{"compound": "2×1-reconstructed Si(100) slab with both atoms of every dimer singly H-terminated", "system": "surface Si atom (bonded to H and 3 Si, and to Ru of the adsorbate; 0.2 Å below the adsorbate-free surface's top heavy atom) beside the adsorbed product of the step Si-H* + Ru(EtCp)(dmpd) → Si-Ru(EtCp)* + Hdmpd (dmpd = 2,4-dimethylpentadienyl), coverage 0.85 × 10¹⁴ cm⁻²", "method": "PBEsol ΔSCF on r²SCAN+rVV10 geometries", "remark": "its lab check passed, but had no case like this; the product may have lower forms", "core-level Si 2p3/2 binding energy (from the vacuum level of the adsorbate-free surface, calibrated to one measured line) [eV]": 104.06, "core-level Si 2p3/2 binding-energy shift (relative to the substrate's own line) [eV]": 0.07}
{"compound": "amorphous SiO2 surface at a coverage of 4.1 OH per nm²", "system": "Si atom (in a molecule with no bond to the surface; bonded to 3 C and Cl) of intact adsorbed SiMe3Cl, coverage 0.69 × 10¹⁴ cm⁻²", "method": "r²SCAN ΔSCF on r²SCAN+rVV10 geometries", "remark": "its lab check passed, but had no case like this; one small patch, and a learned potential made the glass; the surface is metastable, as it has a lower form", "core-level Si 2p3/2 binding energy (from the vacuum level of the adsorbate-free surface, calibrated to one measured line) [eV]": 106.77, "core-level Si 2p3/2 binding-energy shift (relative to the substrate's own line) [eV]": -2.09, "initial-state part of the Si 2p3/2 shift (relative to the substrate's own line) [eV]": -1.71, "final-state (screening) part of the Si 2p3/2 shift (relative to the substrate's own line) [eV]": -0.38}